Computed values

formula & symmetry & theory & remark & energy relative to the Pmc21 order [meV/atom] \\
\hline
TiNbCo2Cu & P42/mnm & HISS & doubtful: it includes the strain energy of another functional's geometry & 5.046 \\